Computed values

Mo(OH) adsorbed on Mo(111) by rev-vdW-DF2 => shortest bond from adsorbate Mo to surface Mo 2.46 Å, shortest bond from adsorbate O to surface Mo 2.13 Å, Mo-O bond length within the adsorbate 2.10 Å, O-H bond length within the adsorbate 0.97 Å
Mo((CH3)3CN)2(N(CH3)2)2(NH2) adsorbed on Mo/N-terminated β-Mo2N(001) by rev-vdW-DF2 => shortest bond from adsorbate Mo to surface Mo 2.77 Å, shortest bond from adsorbate H to surface Mo 2.12 Å, shortest bond from adsorbate N to surface Mo 2.00 Å, shortest bond from adsorbate C to surface Mo 2.69 Å, C-C bond length within the adsorbate 1.54 Å, longest Mo-N bond length within the adsorbate 2.57 Å